{"formula": "4H-CSi", "sg": "P6₃mc, No. 186", "case": "pair made of scandium replacing silicon and an interstitial fluorine atom, 4H polytype, charge +1, spin 1/2, on the quasi-cubic site of Si, about Cs symmetry, nucleus: Si with 4 C at 1.86 to 1.89 Å, 4.47 Å from the atom with the most spin, mean of 2 alike", "xc": "HSE06", "spin-up minus spin-down electron count in the atom's Voronoi cell [electrons]": 0.010, "Np↑ − Np↓ in the atom's PAW sphere [electrons]": 0.006, "d-orbital spin population in the atom's PAW sphere [electrons]": 0.002}
{"formula": "monoclinic HfO₂", "case": "pair made of carbon replacing oxygen and zirconium replacing hafnium, charge +1, spin 1/2, on the O site with 3 Hf at a mean 2.08 Å, about C1 symmetry, nucleus: Hf with 7 O at 2.05 to 2.24 Å, 2.99 Å from the atom with the most spin", "xc": "DD-PBE0 on HSE06 geometries", "spin-up minus spin-down electron count in the atom's Voronoi cell [electrons]": 0.010}